DFT results

At the rVV10 level, a sheet of BSe in R3m (2 layers) shows an IP of 5.54 eV.
According to HSE, the (101) face of Zn$_2$GeTe$_4$ in I$\bar{4}$2m (5.3 Å film) has a ⟨d$_{NN}$⟩ of 2.566 Å, a distance between the top and bottom atomic planes of the slab of 4.105 Å and a minimum interatomic distance of 2.550 Å.
According to HSE06+D3, a sheet of NbSe$_2$I$_2$ in C2/m (1 layer) has an electron affinity χ of 3.76 eV.
At the GGA-PBEsol level, a (010) film of NbPd$_2$ (about 10 Å thick, with Pt for the outermost Pd) shows a density of states N(E) averaged over approximately E$_F$ ± 0.2 eV of 0.901 states/eV per atom.
According to PET-MAD-S 1.6 (machine-learned potential), the neutral V$_\text{As}$ defect (site 1 of 2) in Sc$_6$SbAs$_3$S$_2$ in P$\bar{1}$ (36-atom cell, from the pure elements) has a defect formation enthalpy ΔH$_f$ of 3.78 eV.
At the r²SCAN level, CsCrSe$_2$ in R$\bar{3}$m shows an a-axis lattice constant of 3.895 Å, a c-axis length of 24.13 Å, a mass density of 5.386 g cm⁻³, a ⟨d$_{NN}$⟩ of 2.833 Å and a minimum interatomic distance of 2.604 Å.
At the r²SCAN level, Ta$_7$Mo in I4/mmm shows an a-axis lattice constant of 4.642 Å, a c-axis length of 13.13 Å, a mass density of 15.99 g cm⁻³, a ⟨d$_{NN}$⟩ of 2.827 Å and a minimum interatomic distance of 2.821 Å.
According to GGA-PBEsol, CoMg$_7$Zn in P$\bar{6}$ has a density of states N(E) averaged over approximately E$_F$ ± 0.4 eV of 0.564 states/eV per atom and a mixing energy relative to CoZn$_8$ and CoMg$_8$ in the P$\bar{6}$2m structure of -22.64 meV/atom.
At the SevenNet-0+D3(BJ) (machine-learned potential) level, the O$_\text{N}$ defect (next to 5 In and 1 Sc) in ordered Sc$_{0.5}$In$_{0.5}$N in Pmma (1 in 16) shows a substitution energy E$_{sub}$ of -2.16 eV.
According to r²SCAN+SOC, Ta$_2$Ru$_5$Rh in Amm2 (remark: doubtful: it includes the strain energy of another functional's geometry) has a mixing energy relative to TaRh$_3$ and TaRu$_3$ in the P63/mmc structure of -2.933 meV/atom.
At the r²SCANh level, the neutral O$_\text{i}$ defect in KB$_2$SbO$_6$ in R$\bar{3}$ (40-atom cell) shows a calculated width of the largest electronic gap close to E$_F$ of 5.051 eV and a calculated energy gap between occupied and unoccupied states of 5.051 eV.
At the HSE level, the (11$\bar{2}$0) face of Ac$_2$S$_2$Te in P$\bar{3}$m1 (4.8 Å film) shows a surface formation energy of 0.57 J m⁻².
According to r²SCAN+D3(BJ)+SOC, LiHg$_2$InS$_4$ in Pmn2$_1$ (remark: doubtful: it includes the strain energy of another functional's geometry) has a formation energy from the elements of -0.74 eV/atom.
According to HSE, SrMg$_2$Sb$_2$O$_8$ in P$\bar{3}$ has a V/N of 17.4 A^3/atom.
According to PET-OMat-S (machine-learned potential), the neutral W$_\text{Te}$ defect (site 3 of 4) in Nb$_2$WSe$_2$Te$_4$ in P3m1 (36-atom cell, from the pure elements) (remark: doubtful: it includes the strain energy of another functional's geometry) has a defect formation enthalpy ΔH$_f$ of 3.68 eV.
At the GGA-PBEsol level, ordered Rb$_{2.5}$K$_{0.5}$MoSe$_4$ in P$\bar{4}$2m shows a formation energy from the elements of -0.81 eV/atom.